DFT results

| Compound | Symmetry | Case | Theory | Remark | Result |
|---|---|---|---|---|---|
| monoclinic hafnium oxide | #14 | (C(O) + Sn(Hf)) complex, O site surrounded by 3 Hf atoms averaging 2.08 Å away, m_tot(q = +2) = 0 μB, m_tot(q = +1) = 1 μB, q = +2 not in its ground-state configuration | DFT-HSE06 | a lower electronic state was found; one charge is never the lowest (negative U); the host also self-traps holes; such barriers missed their lab check, and real ones can be far lower | ΔE_b for hole capture, q = +1 (classical, from potential energy curves along the configuration coordinate) 0.27 eV; Marcus activation energy for hole capture by the defect in charge state +1 0.19 eV |
| monoclinic zirconia | #14 | point defect N(O), O site surrounded by 3 Zr atoms averaging 2.09 Å away, m_tot(q = +4) = 1 μB, m_tot(q = +3) = 0 μB, q = +4 not in its ground-state configuration | DFT-r2SCAN | it has rearranged away from the named sites; one charge is never the lowest (negative U); the spin is unsure; the host also self-traps holes; from an extrapolated curve; such barriers missed their lab check, and real ones can be far lower | ΔE_b for hole capture, q = +3 (classical, from potential energy curves along the configuration coordinate) 0.05 eV; Marcus activation energy for hole capture by the defect in charge state +3 0.05 eV |